First-principles data

r2SCAN meta-GGA gives Pt substituting for Pd in Pd (space group Fm-3m) (1 in 27) (remark: doubtful) a density of states N(E) averaged over approximately EF ± 0.4 eV of 1.573 states/eV per atom.
GGA-PBE gives Te substituting for I in KNaI2 (space group R-3m) (1 in 14) (remark: doubtful: it includes the strain energy of another functional's geometry) an energy of substitution of 2.55 eV.
r2SCAN meta-GGA predicts that Ga₃PAs₂ (space group Imm2, No. 44) has a calculated largest eigenvalue gap in the neighborhood of the Fermi level of 1.462 eV and a calculated gap between the highest occupied and lowest unoccupied levels of 1.462 eV.
GGA-PBE predicts that SiC (space group P3m1, No. 156) has a lattice parameter a of 3.098 Å and a c lattice constant of 7.867 Å.
DFT-LDA predicts that ordered GaTe₀.₂₅Se₀.₇₅ (space group P2/m, No. 10) has a mh* (harmonic average over directions) of 0.185 m₀.
PW91 predicts that a (101) film of Al2Cu (about 10 Å thick) has a work function Φ of 4.47 eV.
rev-vdW-DF2 predicts that iron replacing molybdenum in 2H-MoTe₂ (biaxial ε∥ = +2% on (0001), doping level 1/8) (remark: doubtful: the moment doesn't fit the electron count, so bands are partly filled on this k-mesh) has a calculated gap between the highest occupied and lowest unoccupied levels of 0.000 eV.
DFT-LDA gives the (110) surface of InSn (space group P4/mmm) (7.0 Å film) a density of states N(E) averaged over approximately EF ± 0.2 eV of 0.457 states/eV per atom.